Computed values

Within ωB97X-D3(BJ), gaseous BCl3(thf)⁺ (doublet, cation of: trichloro(tetrahydrofuran)boron) is found to have a max. bond angle Cl-B-O of 114 degrees.